| formula | system | theory | remark | C_Q(⁶⁷Zn) [MHz] |
|---|---|---|---|---|
| amorphous InGaZnO4 | Zn atom (bonded to 4 O; 2.87 Å from the defect) at interstitial H (charge -1; as H on metal; nearest metals Ga at 1.6 Å, Zn at 2.9 Å, Ga at 3.2 Å, In at 3.2 Å and Ga at 3.3 Å) | HSE06 on r2SCAN geometries | such values missed their lab check; a learned potential made the glass; usually not the lowest form at this charge | 14.4 |